Simulation summary

| Formula | Space group | Theory | Total magnetic moment per atom [μB/atom] |
|---|---|---|---|
| Ca3Sc2Ti3O12 | R3 | DFT-r2SCAN | 0.00 |
| Ga2NbS2 | R3m | DFT (LDA) | 0.00 |